CeSnS4 [#123]; PBEsol (remark: doubtful: the cell and its end members may not have kept one structure); ΔE_mix vs. Fm-3m CeS2 and Fm-3m SnS2: 8.027 meV atom⁻¹
Ce3SnS8 [#221]; SevenNet-0 (machine-learned potential) (remark: doubtful: the cell and its end members may not have kept one structure); ΔE_mix vs. Fm-3m CeS2 and Fm-3m SnS2: 19.88 meV atom⁻¹